Calculated properties

Q: What does DFT (r2SCAN) give for tetragonal Ga2 Mo1 Nb2 (101) (space group P4/mbm) (slab thickness = 7.8 Å)?
A: The surface energy is 2.42 J/m².

Task: estimate the r2SCAN+SOC result for tetragonal Ir3 Rh2 (110) (space group I4/mmm) (slab thickness = 5.7 Å) (remark: doubtful: it includes the strain energy of another functional's geometry).
Answer: surface energy 2.93 J/m²

Task: estimate the LAK result for Zn substituting for Al (site 1 of 2) in Al4AsSb3 (space group I-42m) (1 in 16) (remark: doubtful: it includes the strain energy of another functional's geometry).
Answer: substitution energy 0.71 eV

Q: What does DFT (PBEsol) give for trigonal La2 Pt6 Zn1 (0001) (space group P-3m1) (slab thickness = 12.1 Å) (remark: doubtful)?
A: The work function is 4.96 eV.